Simulation summary

Calculations on a freestanding (111)-oriented ZrO2 thin film 5 cation layers thick, cut from the ferroelectric orthorhombic Pca2_1 phase (polar axis ∥ c, 4 O_ads (peroxide)/46 Å² on each face) with r²SCAN on r²SCAN+rVV10 geometries (remark: not checked against measurements; includes the effect of the field from its faces' net charge) yield an excess energy per surface area (mean of both faces, relative to the crystal and free O2 at 0 K) of 2.081 J/m², an energy relative to the bulk monoclinic (P21/c) phase and free O2 at 0 K of 644.3 meV per cation and an energy change from the bare film (per O added as a peroxide, taking up O2, negative if favorable) of 0.523 eV.

With one-shot HSE06 on r²SCAN+rVV10 orbitals and geometries, we obtain for a freestanding (010)-oriented Hf0.5Zr0.5O2 thin film 2 cation layers thick, cut from the ferroelectric orthorhombic Pca2_1 phase (polar axis c, Hf and Zr in alternate planes, in-plane lattice relaxed, with areas as cut, bare) (remark: not checked against measurements; the film left that phase as it relaxed, and what it became depends on the search) an excess energy per surface area (mean of both faces, relative to the crystal) of 1.545 J/m² and an energy relative to the bulk monoclinic (P21/c) phase of 1347.1 meV per cation.

Calculations on a freestanding (111)-oriented HfO2 thin film 5 cation layers thick, cut from the ferroelectric orthorhombic Pca2_1 phase (polar along c, each face carrying 2 × 2 F in place of 2 O per 45 Å²) with LDA on r²SCAN+rVV10 geometries (remark: not checked against measurements; includes the effect of the field from its faces' net charge; it may have no barrier to the lower form; only metastable) yield an excess energy per surface area (mean of both faces, relative to the crystal and free HF and H2O at 0 K) of 0.117 J/m², an energy relative to the bulk monoclinic (P21/c) phase and free HF and H2O at 0 K of 81.4 meV per cation and an energy change from the bare film (per O replaced by 2 F, taking up HF and giving off H2O, negative if favorable) of -2.175 eV.

With r²SCAN+rVV10, we obtain for free-standing wz-ZnO(0001) (bulk space group P6_3mc, thickness of 10 cation layers) (no adsorbates) (remark: not checked against measurements; the relaxation didn't fully converge; unsure, as the film's gap is nearly or fully closed in r2SCAN+rVV10; includes the effect of the field from its faces' net charge) an excess energy per surface area (mean of both faces, relative to the crystal) of 2.155 J/m² and an energy relative to the bulk wurtzite (P63mc) phase of 243.1 meV per cation.

With PBEsol on r²SCAN+rVV10 geometries, we obtain for an isolated Al2O3(010) slab of 3 cation layers built from the θ phase (C2/m) (indices based on a 11.8 × 2.9 × 5.6 Å unit cell, bare surfaces) (remark: not checked against measurements; the film left that phase as it relaxed, and what it became depends on the search) an excess energy per surface area (mean of both faces, relative to the crystal) of 1.272 J/m², an energy relative to the bulk α (corundum, R-3c) phase of 942.1 meV per cation and a magnitude of the difference between its faces' vacuum levels of 0.00 eV.